[PBE0] Ge1 O7 Sc2 Si1 (Cm), at 8 gigapascals: calculated min. direct gap = 7.615 eV